Computed values

Calculations on SnC2N2Se2 (P-1) with hybrid DFT (HSE06) yield a calculated band gap of 2.9 eV. With PET-OMat-S (machine-learned potential), we obtain for Ba3Au2Zn2P4 (No. 164) (at 2 GPa) a volume of 24 Å³/atom. Calculations on PtZr2S3Se3 (No. 146) with LDA (VWN) yield a calculated band gap of 0.8 eV. Calculations on Fe3B (No. 62) (+1% uniaxial strain along [001]) with hybrid DFT (HSE06) yield a calculated band gap of 0.0 eV. Calculations on Sr2Pd3ZnGe4 (No. 115) (+0.5% uniaxial strain along [001]) with DFT (PBEsol) yield a density of states within about 0.2 eV of the Fermi level of 0.452 states/eV per atom, an energy relative to the unstrained cell of 0.145 meV/atom and a uniaxial stress, positive in tension of 0.323 GPa. Calculations on MgTiN2 (No. 62) with DFT (PBEsol) yield a volume of 11 Å³/atom. Calculations on wurtzite-stannite Cu2ZnGeS4 (Pmn21) (+0.8% uniaxial strain along [010]) with DFT (PBEsol) yield a mean electron mass of 0.13 m_e. Calculations on Ag2AuIn4 (No. 12) with DFT (PBEsol) yield a volume of 22 Å³/atom. Calculations on ZrV2N (No. 65) with PET-OMAD-S (machine-learned potential) (remark: without LO-TO splitting) yield a top optical phonon of 637 cm-1. Calculations on Sb4AlN3As2 (No. 8) with DFT (PBEsol) yield a density of states within about 0.2 eV of the Fermi level of 0.177 states/eV per atom. Calculations on PdAuIn (I4mm) (-2.25% uniaxial strain along [001]) with DFT (PBEsol) yield a density of states within about 0.2 eV of the Fermi level of 0.357 states/eV per atom, a mean Fermi velocity of 10.38 10⁵ m/s, an energy relative to the unstrained cell of 0.959 meV/atom and a uniaxial stress, positive in tension of -1.191 GPa. With DFT (LDA), we obtain for AgTiSnS4 (No. 74) (+2% uniaxial strain along [001]) a density of states within about 0.4 eV of the Fermi level of 0.337 states/eV per atom.